Crystal	Space group	Method	Debye temperature Θ_D from the average sound velocity [K]
ScGa2AlSe6	R3	LDA	270.2